Simulation summary

Crystal	Symmetry	System	Theory	Remark	Result
monoclinic ordered Cd0.4Hg0.6S0.2Te0.8	Cm, No. 8	-	HSE06	-	calculated gap between filled and empty levels 0.144 eV
CaGe2O5	Pbam	B substituting for Ge (5-fold site), 1 in 8	PBE0	-	calculated gap between filled and empty levels 2.818 eV; net spin moment of the cell 1 μB; largest spin moment on one atom 0.460 μB
monoclinic Ga4Al3AsSb6	Cm, No. 8	Si_Ga defect (site 3 of 4), substitution level 1/12	optB88-vdW	-	calculated gap between filled and empty levels 0.000 eV
tetragonal CuPN2	I-42d, No. 122	Re_P defect, substitution level 1/10	vdW-DF-cx	-	calculated gap between filled and empty levels 0.246 eV
enargite-type Cu3PSe4	-	Re_Cu defect (site 1 of 2), substitution level 1/12	SOGGA	-	calculated gap between filled and empty levels 0.000 eV
rhombohedral indium gallium arsenide (In5Ga2As7)	R3m, No. 160	neutral V_As defect (site 3 of 7), cell size N_atoms = 42	r2SCAN	doubtful: the moment doesn't fit the electron count, so bands are partly filled on this k-mesh	calculated gap between filled and empty levels 0.000 eV
tetragonal ordered Ge0.4Si0.6	I-4m2, No. 119	neutral V_Si defect (site 3 of 3), cell size N_atoms = 30	r2SCAN	-	calculated gap between filled and empty levels 0.000 eV
tetragonal tin titanium oxide (Sn2TiO4)	P42/mbc, No. 135	Sc_Sn defect, substitution level 1/8	HSE06	-	calculated gap between filled and empty levels 0.000 eV; net spin moment of the cell 1 μB; largest spin moment on one atom 0.232 μB
orthorhombic magnesium vanadium oxide (Mg3V2O8)	Cmce, No. 64	H_O defect (site 1 of 3), substitution level 1/16	HSE06	-	calculated gap between filled and empty levels 2.579 eV; net spin moment of the cell 1 μB; largest spin moment on one atom 0.746 μB
chalcopyrite AgGaSe2	I-42d	Cu substituting for Ga, 1 in 8	HSE06	-	calculated gap between filled and empty levels 0.000 eV
monoclinic In4N3P	Pm, No. 6	neutral P_i defect, cell size N_atoms = 32	HSE12s	-	calculated gap between filled and empty levels 0.557 eV; net spin moment of the cell 1 μB; largest spin moment on one atom 0.246 μB
trigonal ordered In0.75Ga0.25Se	P3m1, No. 156	Pb_Ga defect, substitution level 1/4	HSE06	-	calculated gap between filled and empty levels 0.000 eV
ZnGeO3	Pnma	Se substituting for Zn, 1 in 8	GW (G0W0 from HSE06)	-	calculated gap between filled and empty levels 2.650 eV
alpha-SnS	Pnma	Ge substituting for S, 1 in 16	PBEsol	-	calculated gap between filled and empty levels 0.000 eV
rhombohedral cadmium zinc selenide (Cd5Zn2Se7)	R3m, No. 160	Ag_Cd defect (site 3 of 5), x_Ag = 6.67%	LDA	-	calculated gap between filled and empty levels 0.000 eV
monoclinic indium gallium aluminum arsenide (In3Ga2AlAs6)	Pm, No. 6	-	MS-B86bl	-	calculated gap between filled and empty levels 0.115 eV
tin zinc sulfide (SnZnS2)	-	In_Zn defect in a sheet, substitution level 1/8	HSE12	-	calculated gap between filled and empty levels 1.051 eV; net spin moment of the cell 1 μB; largest spin moment on one atom 0.147 μB
In2Ga5As2Sb5	Imm2	Se substituting for As, 1 in 4	PBEsol	-	calculated gap between filled and empty levels 0.000 eV
hexagonal SrCaNI	P-6m2, No. 187	neutral V_N defect, cell size N_atoms = 32	PBEsol	-	calculated gap between filled and empty levels 0.000 eV
monoclinic ordered In0.625Al0.375P	Cm, No. 8	Ge_P defect (site 1 of 8), substitution level 1/16	HSE06	-	calculated gap between filled and empty levels 0.000 eV
hexagonal AlB2P3	P63mc, No. 186	Ge_B defect (site 2 of 2), substitution level 1/16	rev-vdW-DF2	-	calculated gap between filled and empty levels 0.000 eV
orthorhombic KB2TaO6	Pmn21, No. 31	neutral V_B defect, cell size N_atoms = 40	DD-r²SCANH	-	calculated gap between filled and empty levels 3.656 eV; net spin moment of the cell 1 μB; largest spin moment on one atom 0.518 μB
orthorhombic titanium palladium indium antimonide (Ti2Pd2InSb)	Fdd2, No. 43	Ge_In defect, substitution level 1/4	HSE06	-	calculated gap between filled and empty levels 0.000 eV
Pb6SSe3Te2	C2/m	neutral Pb interstitial, 36-atom cell	optB86b-vdW	-	calculated gap between filled and empty levels 0.028 eV
monoclinic CaTiGeO5	C2/c, No. 15	Cl_O defect (next to 1 Ge), substitution level 1/20	HISS	-	calculated gap between filled and empty levels 2.947 eV; net spin moment of the cell 1 μB; largest spin moment on one atom 0.762 μB
triclinic SiO2	P1, No. 1	Nb_Si defect (site 2 of 4), x_Nb = 5%	DD-RSH-CAM	-	calculated gap between filled and empty levels 6.919 eV; net spin moment of the cell 1 μB
monoclinic ordered LaTa0.5Nb0.5O4	C2, No. 5	As_O defect (site 1 of 4), substitution level 1/16	N12-SX	-	calculated gap between filled and empty levels 1.635 eV; net spin moment of the cell 1 μB; largest spin moment on one atom 0.380 μB
CdHgZnSe3	P3m1	Ga substituting for Zn (site 1 of 2), 1 in 6	r2SCAN	-	calculated gap between filled and empty levels 0.000 eV
WMoSeTe3	P3m1	Fe substituting for Mo (site 1 of 2), 1 in 6	DD-RSH-CAM	doubtful: the moment doesn't fit the electron count, so bands are partly filled on this k-mesh	calculated gap between filled and empty levels 0.000 eV; net spin moment of the cell 3 μB; largest spin moment on one atom 3.726 μB
Hf2TiS4Se2	P-3m1	Bi substituting for Se, 1 in 8	LDA	-	calculated gap between filled and empty levels 0.000 eV
InSiTe3	P-31m	Re substituting for Si, 16.7% Re	HSE06	doubtful: the k-mesh, or the interpolation on it, may be too coarse	calculated gap between filled and empty levels 0.183 eV
orthorhombic zirconium palladium silicide (ZrPdSi)	Pnma, No. 62	Cu_Pd defect, x_Cu = 12.5%	HSE06	-	calculated gap between filled and empty levels 0.000 eV